Calculated properties

GGA-PBE gives BaCaOSe [No. 123] (pressurized to 3 GPa) a volume of 24.2 Å³ per atom.
GFN1-xTB (tight binding) gives Al3P2As [No. 44] a volume of 21.4 Å³ per atom.